Simulation summary

[RPBE] cuprostibite (dicopper antimonide): energy of formation = 0.03 eV per atom [measured: formation enthalpy -12.6 kJ/mol (γ)]
[revPBE+D3] γ'-molybdenum monocarbide: energy of formation = 0.04 eV per atom [measured: MoC (phase not stated): formation enthalpy -8.368 kJ/mol, or -0.04336 eV/atom (298 K)]
[r²SCAN+D4] Ba6Ge25 clathrate: energy of formation = -0.32 eV per atom
[RPBE] orthorhombic lead chloride: energy of formation = -1.18 eV per atom [measured: formation enthalpy -359.6 kJ/mol (PbCl2 structure)]
[MACE-MPA-0 (a learned potential that was trained on PBE), at its own relaxed structure and not DFT's] tetragonal tungsten disilicide: energy of formation = -0.37 eV per atom [measured: formation enthalpy -94.1 kJ/mol, or -0.325 eV/atom (298 K)]
[SCAN] tetragonal TlInSe2 (space group I4/mcm): energy of formation = -0.61 eV per atom
[BEEF-vdW] MAX-phase V2GeC: energy of formation = -0.45 eV per atom
[LDA] monoclinic LiYbW2O8 (space group P2/c, monoclinic): energy of formation = -2.71 eV per atom